formula & space group & method & result \\
\hline
K4CdNp3O12 & Im-3m & r2SCAN+U & K 3p orbital occupancy per atom 6.0; K 3p-band center vs. VBM (occupied states) -11.85 eV; Cd 4d orbital occupancy per atom 9.9; Cd 4d-band center vs. VBM (occupied states) -6.72 eV; Np 6d orbital occupancy per atom 1.7; Np 6d-band center vs. VBM (occupied states) -3.18 eV \\
V3MoFe2 & P4/mmm & r²SCAN & bare conduction-electron plasma energy E$_p$ 5.18 eV; energy of the lowest plasmon mode 13.18 eV; solar absorptivity of the opaque material 39 %; fraction of daylight transmitted by a 10-nm-thick film 15 %; spectral width of the indefinite-permittivity range 0.00 eV; average interband contribution to Im(ε) in the 800–2500 nm range 37 \\
monoclinic AlAu$_6$CuSr$_2$ & C2/m & r²SCAN & avg. Bader charge (Sr) 1.50 e; avg. Bader charge (Cu) 0.18 e; avg. Bader charge (Au) -0.85 e; avg. Bader charge (Al) 1.92 e \\
Sr2Au4Ge3Sb & P-4m2 & r²SCAN & L* 73; CIE 1976 a* coordinate 0.00; CIE b* -2; CIELAB chroma C* 2 \\
monoclinic Sn$_3$Au$_8$ & C2/m & r²SCAN & D(E$_F$) 0.28 per eV per atom \\
orthorhombic AlAu$_8$Sc$_2$ & Immm & r²SCAN & spectral width of the indefinite-permittivity range 0.00 eV; average interband contribution to Im(ε) in the 800–2500 nm range 38 \\
monoclinic SnHgCu$_2$TeS$_3$ & Cm & r²SCAN & D(E$_F$) 0.005 per eV per atom \\
monoclinic Al$_2$ZnAg & P2/m & r²SCAN & mean atoms-in-molecules (AIM) basin volume for Ag 21.0 Å3; mean atoms-in-molecules (AIM) basin volume for Zn 17.1 Å3; mean atoms-in-molecules (AIM) basin volume for Al 12.9 Å3 \\
orthorhombic Tl$_2$GeTe$_3$ & Pnma & r2SCAN+rVV10 & avg. Bader charge (Tl) 0.45 e; avg. Bader charge (Ge) 0.41 e; avg. Bader charge (Te) -0.43 e \\
Y4SnGeC & Cmcm & r²SCAN & avg. Bader charge (Y) 1.67 e; avg. Bader charge (Sn) -2.20 e; avg. Bader charge (Ge) -2.22 e; avg. Bader charge (C) -2.27 e \\
Sr2AuGa3Sn4 & P-4m2 & r²SCAN & density of states at the Fermi energy including spin-orbit interaction 0.25 per eV per atom \\
tetragonal NiCo$_2$Fe & P4/mmm & r²SCAN & magnetization 1.88 T; spin polarisation at the Fermi level -64 % \\
orthorhombic SnSr$_2$Te$_3$ & Immm & r2SCAN+rVV10 & cell volume per atom 35.6 Å³ per atom \\
La2Zn3Ga & Fmmm & r²SCAN & bare conduction-electron plasma energy E$_p$ 2.62 eV; lowest of the three principal unscreened plasma energies 2.37 eV; energy of the lowest plasmon mode 12.32 eV; quasi-static Q$_{LSPR}$ (−ε$_1$/ε$_2$) at 633 nm 0.18; solar absorptivity of the opaque material 43 %; fraction of daylight transmitted by a 10-nm-thick film 29 % \\
triclinic C$_{12}$H$_{15}$O$_2$S$_4$Sb & P$\bar{1}$ & r2SCAN+rVV10 & calculated lowest direct energy gap with spin–orbit effects 3.03 eV \\
Hf6MoFe5 & Cmmm & r²SCAN & plasma frequency 3.84 eV; rms electron group velocity at E$_F$ 3.94 ×10⁵ m/s; ρλ 14.8 ×10⁻¹⁶ Ω m²; minimum plasma energy ħω_p 3.42 eV; max. plasma freq. 4.33 eV; resistivity–mean free path product along the best axis 11.6 ×10⁻¹⁶ Ω m² \\
K3O6RbSe2 & P-3 & r²SCAN & V$_{zz}$(Rb) -4.08 ×10²¹ V/m²; asymmetry parameter of the electric field gradient at Rb 0.00; Rb NQCC (absolute value) 13.2 MHz; highest NQR transition frequency for Rb 6.58 MHz; V$_{zz}$(Se) -32.8 ×10²¹ V/m²; asymmetry parameter of the electric field gradient at Se 0.00 \\
monoclinic InCsTe$_2$ & C2/c & r2SCAN+rVV10 & electron mass 5° off the c-axis 0.45 mₑ; effective electron mass m*$_e$ (⊥ to that direction) 0.22 mₑ \\
tetragonal Pd$_2$RuTa & P4/mmm & r²SCAN & reflectivity at 450 nm 60 %; reflectivity at 550 nm 64 %; reflectivity at 633 nm 64 %; reflectivity at 650 nm 65 % \\
Hf4Ru7Si6 & Im-3m & r²SCAN & D(E$_F$) 0.38 per eV per atom \\
trigonal Ba$_6$N$_3$Br$_2$Cl & P$\bar{3}$m1 & r2SCAN+rVV10 & V$_{zz}$(Br) 5.02 ×10²¹ V/m²; asymmetry parameter of the electric field gradient at Br 0.00; Br NQCC (absolute value) 37.5 MHz; highest NQR transition frequency for Br 18.7 MHz; V$_{zz}$(Cl) 1.05 ×10²¹ V/m²; asymmetry parameter of the electric field gradient at Cl 0.00 \\
wurtzite-stannite SnHgAg$_2$S$_4$ & - & r2SCAN+rVV10 & ΔE(VB1–VB2) 0.09 eV \\
hexagonal Mn$_6$YAs$_4$ & P$\bar{6}$m2 & r²SCAN & Y-4d N(E$_F$) per eV per Y atom 0.30; Mn-3d N(E$_F$) per eV per Mn atom 0.48; As-4s N(E$_F$) per eV per As atom 0.014; As-4p N(E$_F$) per eV per As atom 0.12 \\
Pd8Ga2Sn & C2/m & r²SCAN & absorption cross section per unit volume of a small sphere in water from 400 to 700 nm 21 μm²/μm³; absorption cross section per unit volume of a small sphere in water from 700 to 1350 nm 5.3 μm²/μm³ \\